Calculated properties

- wurtzite CoO(0001) with 5.7 bridging OH per nm² (a model of cobalt's native oxide), reaction O-H* + MoO2Cl2 → O-MoO2Cl* + HCl at a full inhibitor layer of butylphosphonic acid (bound by BuPO3H2 → PC4H10O3* + H*; 2.8 per nm²), 1.40 nm² cell: r²SCAN+rVV10 (remark: not checked against measurements; other bonds change too) final-state energy with products adsorbed, relative to reactants at infinite separation -0.57 eV, reaction energy from the separated reactants to the separated products -0.08 eV
- 2×1 reconstruction of Si(100) with one NH2 and one H coadsorbed on each dimer and NH2 at the same end of every dimer in a row, reaction Si-H* + MoOCl4 → Si-Cl* + MoHOCl3, lateral cell area: 1.18 nm²: HSE06-D3(BJ)//r²SCAN+rVV10 (remark: not checked against measurements; its electronic state is in doubt) final-state energy with products adsorbed, relative to reactants at infinite separation -1.05 eV, ΔE_des (gaseous product) 0.51 eV
- bare (110) face of molybdenum, reaction MoO2Cl2 → MoO2Cl* + Cl* at a full inhibitor layer of (dimethylamino)dimethyl(octyl)silane (bound by SiMe2(nOct)(NMe2) → SiC12H28N* + ½ H2; 2.6 per nm²), lateral cell area: 1.54 nm²: rev-vdW-DF2//r²SCAN+rVV10 (remark: not checked against measurements; other bonds change too; the inhibitors move aside, over an unknown barrier) final-state energy with products adsorbed, relative to reactants at infinite separation -3.37 eV
- a-HfO2 with an OH site density of 6.7 sites/nm², reaction [C4H9S]* + HfCpCl3 → Cl* + [C4H9S]Hf(C5H5)Cl2 (HfCpCl3 = trichloro(cyclopentadienyl)hafnium) at a full inhibitor layer of butanethiol (bound by BuSH + OH* → C4H9S* + H2O; 3.3 per nm²), lateral cell area: 1.19 nm²: HSE06-D3(BJ)//r²SCAN+rVV10 (remark: not checked against measurements; one patch of a glass that a learned potential made) reaction energy from the separated reactants to the separated products 0.24 eV
- clean TiN (100) facet, reaction Ru(acac)2(CO)2 → C12H13O6Ru* + H* (by C-H scission, with the H going to the surface's N; Ru(acac)2(CO)2 = bis(acetylacetonato)dicarbonylruthenium), lateral cell area: 1.78 nm²: rev-vdW-DF2//r²SCAN+rVV10 (remark: not checked against measurements) ΔE, separated reactants → adsorbed products, annealed surface -2.18 eV
- amorphous Ta2O5 with 4.7 OH per nm², carrying the product of Ru(chd)(CO)3 → Ru(chd)(CO)2* + CO, reaction Ru(chd)(CO)2* + H2 → RuH(CO)2(chd·H)* (and then RuC8H10O2 leaves to the gas), 1.27 nm² cell: ωB97M-V//r²SCAN+rVV10 (remark: not checked against measurements; one patch of a glass that a learned potential made; the precursor's own reaction is doubtful; the slab has a lower form) final-state energy with products adsorbed, relative to reactants at infinite separation -0.64 eV, reaction energy from the separated reactants to the separated products 0.60 eV, ΔE_des (gaseous product) 1.24 eV
- bare (0001) face of ruthenium, reaction C2H5S2* → C2H4 + HS* + S* at a full inhibitor layer of 1,2-ethanedithiol (bound by ethanedithiol → C2H5S2* + ½ H2; 3.2 per nm²), lateral cell area: 1.57 nm²: RPBE//r²SCAN+rVV10 (remark: r2SCAN+rVV10 missed its lab check on layers' densities and losses; other bonds change too; the products may lie far above their lowest places) E_rxn, adsorbed final state -1.85 eV
- a-Al2O3 with an OH site density of 7.2 sites/nm², reaction Si3H8 → SiH(SiH3)2* + H* (with one of the surface's OH pulled off it and onto the Si in the product's settled form, so that the unit has no bond to the surface), lateral cell area: 1.11 nm²: r²SCAN+rVV10 (remark: not checked against measurements; a product has no bond to the surface, and might desorb; one patch of a glass that a learned potential made; the slab has a lower form) ΔE, separated reactants → adsorbed products, annealed surface -0.22 eV
- amorphous Si3N4 with 4.3 NH2 and 4.3 NH per nm², reaction N-H* + Y(MeCp)3 → N-Y(MeCp)2* + MeCpH (Y(MeCp)3 = tris(methylcyclopentadienyl)yttrium), 1.16 nm² cell: HSE06-D3(BJ)//r²SCAN+rVV10 (remark: not checked against measurements; its edge-sharing tetrahedra may be unusually reactive; one patch of a glass that a learned potential made; the reference surface relaxed to a lower form; the slab has a lower form) final-state energy with products adsorbed, relative to reactants at infinite separation -0.96 eV, reaction energy from the separated reactants to the separated products -0.16 eV, overall energy change from isolated reactants to isolated products (with annealing of the surface) -0.25 eV, ΔE_des (gaseous product) 0.80 eV
- disordered RuO2 adlayer on Ru(0001) with surface OH coverage of 3.8 per nm² (model of native RuOx on Ru), reaction Ru(acac)3 → C15H20O6Ru* + H* (by C-H scission; Ru(acac)3 = tris(acetylacetonato)ruthenium), lateral cell area: 1.57 nm²: r²SCAN+rVV10 (remark: not checked against measurements; a product has no bond to the surface, and might desorb; one patch of a glass that a learned potential made) ΔE, separated reactants → adsorbed products, annealed surface -1.19 eV
- SiOCH model surface of methylated a-SiO2 (2.8 Si-CH3/nm², 1.4 OH/nm²), reaction O-H* + NiCp2 → O-Ni(C5H5)* + CpH (NiCp2 = bis(cyclopentadienyl)nickel), lateral cell area: 1.45 nm²: optB88-vdW//r²SCAN+rVV10 (remark: not checked against measurements; one patch of a glass that a learned potential made; the slab may have a lower form) reaction energy from the separated reactants to the separated products 0.21 eV, overall energy change from isolated reactants to isolated products (with annealing of the surface) 0.05 eV
- bare (110) face of tungsten, reaction MoCl5 → MoCl4* + Cl* at a full inhibitor layer of pinacolborane (bound by HBpin → BC6H12O2* + ½ H2; 2.7 per nm²), less one molecule per cell,, lateral cell area: 1.48 nm²: optB88-vdW//r²SCAN+rVV10 (remark: not checked against measurements; other bonds change too) final-state energy with products adsorbed, relative to reactants at infinite separation -7.06 eV
- bare (0001) face of cobalt, reaction MoO2Cl2 → MoOCl2* + O* at a full inhibitor layer of butylphosphonic acid (bound by BuPO3H2 → PC4H10O3* + ½ H2; 5.4 per nm²), lateral cell area: 1.47 nm²: rev-vdW-DF2//r²SCAN+rVV10 (remark: not checked against measurements; the inhibitors move aside, over an unknown barrier) final-state energy with products adsorbed, relative to reactants at infinite separation 1.84 eV
- hydroxylated rutile SnO2(110), with 4.7 terminal OH and 4.7 bridging OH per nm², reaction O-H* + HfCp(NMe2)3 → O-Hf(C5H5)(NMe2)2* + HNMe2 (HfCp(NMe2)3 = (cyclopentadienyl)tris(dimethylamido)hafnium), 1.29 nm² cell: optB88-vdW//r²SCAN+rVV10 (remark: not checked against measurements; sensitive to the slab's thickness) final-state energy with products adsorbed, relative to reactants at infinite separation -1.64 eV, reaction energy from the separated reactants to the separated products -1.18 eV, overall energy change from isolated reactants to isolated products (with annealing of the surface) -1.22 eV, ΔE_des (gaseous product) 0.45 eV
- bare (111) face of copper, reaction Ru(PhEt)(Et-chd) → Ru(PhEt)* + Et-chd* (Ru(PhEt)(Et-chd) = (1-ethyl-1,4-cyclohexadiene)(ethylbenzene)ruthenium) at a full inhibitor layer of acetylacetone (enol) (bound by Hacac → C5H7O2* + ½ H2; 2.7 per nm²), lateral cell area: 1.48 nm²: rev-vdW-DF2//r²SCAN+rVV10 (remark: not checked against measurements; the inhibitors move aside, over an unknown barrier) final-state energy with products adsorbed, relative to reactants at infinite separation -0.32 eV
- H-terminated Ge(100)-(2×1), one H per surface dimer atom, reaction aniline → NHPh* + H* (by N-H scission), lateral cell area: 1.28 nm²: r²SCAN+rVV10 (remark: not checked against measurements) ΔE, separated reactants → adsorbed products, annealed surface 0.02 eV